| crystal | space group | method | result |
|---|---|---|---|
| rhombohedral perovskite LaNiO3 | - | r²SCAN+rVV10 | density of states N(E) averaged over approximately E_F ± 0.4 eV 0.116 states/eV per atom; spin polarization near the Fermi level 92.83 %; maximum local spin moment 1.006 μB |
| Y4In3GaAl8 | I4/mmm | HSEsol | density of states N(E) averaged over approximately E_F ± 0.4 eV 0.295 states/eV per atom; formation energy referenced to the P4/mmm phases of YGaAl2 and YInAl2 3.700 meV atom⁻¹ |